Simulation summary

When VZnGa [#129] is calculated with r²SCAN, the density of states at the Fermi level is 0.44 per eV per atom.

When Cr(SO₄)₂ [#12] is calculated with r²SCAN+U+rVV10, the Cr 3d partial density of states at the Fermi level per eV per Cr atom is 0.81, the S 3p partial density of states at the Fermi level per eV per S atom is 0.005 and the O 2p partial density of states at the Fermi level per eV per O atom is 0.16.

We ran r²SCAN + SOC on NaBa₂CuO₄ [#123] and found that its valence-band spin splitting Δ_v is 0.00 meV, its coefficient α of the SOC-induced valence-band spin splitting is 0.00 eV Å, its SOC-induced conduction-band spin splitting is 0.00 meV and its spin-splitting coefficient α_CB is 0.00 eV Å.

We ran r²SCAN+rVV10 shifted to the HSE06 gap on CuZnCl₄ [#2] and found that its direct absorption edge (α = 1 μm⁻¹) is 3.09 eV, its calculated absorption onset relative to the band gap is 0.13 eV, its direct absorption edge (α = 10 μm⁻¹) is 3.32 eV, its direct optical absorption coefficient α at λ = 589 nm is 0.00 per μm and its theoretical maximum power conversion efficiency of a 0.5 μm thick solar cell from direct absorption is 3.6 %.

When MoMnAl₂ [#99] is calculated with r²SCAN, the formation energy per atom is -0.14 eV/atom.

When Sr3Ca7 [C2/m] is calculated with r²SCAN, the elastic stiffness C11 is 28.5 GPa, the elastic stiffness C12 is 13.0 GPa, the elastic stiffness C13 is 4.6 GPa, the elastic stiffness C22 is 19.6 GPa, the elastic stiffness C23 is 13.6 GPa and the elastic stiffness C33 is 28.5 GPa.

We ran r²SCAN on Cs₂CO₃ [#62] and found that its ⟨V_Bader⟩(Cs) is 35.4 Å3, its ⟨V_Bader⟩(C) is 3.5 Å3 and its ⟨V_Bader⟩(O) is 17.4 Å3.

We ran r²SCAN+rVV10 shifted to the HSE06 gap on C₈H₁₃F₂N₃O₃S [#4] and found that its direct absorption edge (α = 1 μm⁻¹) is 4.12 eV, its calculated absorption onset relative to the band gap is 0.00 eV, its direct absorption edge (α = 10 μm⁻¹) is 4.67 eV, its direct optical absorption coefficient α at λ = 589 nm is 0.00 per μm and its theoretical maximum power conversion efficiency of a 0.5 μm thick solar cell from direct absorption is 0.0 %.

When CuAuO₂ [#194] is calculated with r²SCAN, the Cu-projected spin moment magnitude from a calculation with spin-orbit coupling is 0.90 Bohr magnetons, the O-projected spin moment magnitude from a calculation with spin-orbit coupling is 0.36 Bohr magnetons and the net spin moment with SOC is 1.68 μB per formula unit.

When KZn₂UCl₈ [#148] is calculated with r²SCAN+U, the convex hull distance ΔE_hull is 59 meV atom⁻¹ and the theoretical density is 3.41 g cm⁻³.

When SrSnBi₄ [#12] is calculated with r²SCAN+rVV10, the DOS-weighted average of E − E_F over occupied Bi 6p states is -2.60 eV.

We ran r²SCAN+U on Co₂FeSnO₆ [#146] and found that its calculated smallest valence-to-conduction band separation at the same k-point is 2.35 eV and its calculated band gap including spin-orbit coupling is 2.19 eV.

When Li₃RhF₆ [#148] is calculated with r²SCAN, the convex hull distance ΔE_hull is 18 meV atom⁻¹, the cohesive energy per atom is 4.18 eV/atom and the theoretical density is 3.76 g cm⁻³.

We ran r²SCAN on Ta₄ZnGa [#124] and found that its unscreened plasma frequency is 3.70 eV, its Fermi velocity v_F (rms) is 3.86 ×10⁵ m/s, its ρ_0 × λ is 14.7 ×10⁻¹⁶ Ω m², its min. plasma freq. is 3.06 eV, its maximum Drude plasma frequency is 4.73 eV and its ρλ along the most favorable axis is 8.87 ×10⁻¹⁶ Ω m².

When PuB₂C [#166] is calculated with r²SCAN, the interband contribution to ε_2 at 0.5 eV is 28, the interband contribution to ε_2 at 0.75 eV is 32, the interband contribution to ε_2 at 1 eV is 29, the interband contribution to ε_2 at 1.25 eV is 21, the interband contribution to ε_2 at 1.5 eV is 20 and the interband contribution to ε_2 at 2 eV is 14.

We ran r²SCAN on CuAl [#8] and found that its Re(ε) at 633 nm is -12 and its imaginary part of the dielectric function at 633 nm is 43.

When C6H8O4Zn [P2/c] is calculated with r²SCAN+rVV10, the nearest-neighbour bond length d(H–C) is 1.09 Å, the nearest-neighbour bond length d(C–O) is 1.26 Å and the nearest-neighbour bond length d(Zn–O) is 1.95 Å.

We ran r²SCAN+rVV10 on FeTa2Se5 [Cmcm] and found that its elastic stiffness C44 is 7.0 GPa, its elastic stiffness C55 is 44.8 GPa and its elastic stiffness C66 is 8.6 GPa.

We ran r²SCAN+rVV10 on C₈H₃F₂NO [#19] and found that its electron effective mass along b is 3.0 m₀ and its a-axis electron effective mass is 10 m₀.

We ran r²SCAN+rVV10 shifted to the HSE06 gap on Ag2AuPSe4 [I-4] and found that its long-wavelength refractive index is 3.20, its ε_∞ is 10.2, its refractive index at 589 nm is 3.85, its long-wavelength birefringence is 0.004, its Δn(589 nm) is 0.194 and its direct absorption edge (α = 1 μm⁻¹) is 0.86 eV.

When Ti₇W₆O₃₀ [#1] is calculated with r²SCAN+U, the elastic stiffness C11 is 168 GPa, the elastic stiffness C12 is 50.9 GPa, the elastic stiffness C13 is 46.4 GPa, the elastic stiffness C22 is 155 GPa, the elastic stiffness C23 is 49.2 GPa and the elastic stiffness C33 is 226 GPa.

We ran r²SCAN on CaLaGa₄ [#71] and found that its minimum Ga–Ga interatomic distance is 2.46 Å, its nearest-neighbour bond length d(Ca–Ga) is 3.26 Å and its nearest-neighbour bond length d(La–Ga) is 3.29 Å.

We ran r²SCAN on Sc₂Ga₅Al [#55] and found that its scandium electric field gradient (V_zz) is -0.09 ×10²¹ V/m², its η_Q(Sc) is 0.26, its size of the Sc NMR quadrupolar coupling C_Q is 0.462 MHz, its maximum scandium nuclear quadrupole resonance (NQR) frequency is 0.098 MHz, its aluminum electric field gradient (V_zz) is 1.93 ×10²¹ V/m² and its η_Q(Al) is 0.13.

We ran r²SCAN on Nb3Ni2Si [Fd-3m] and found that its L* value is 79, its CIE 1976 a* coordinate is 1, its yellowness (b*) is 0.00 and its chroma (C*_ab) is 1.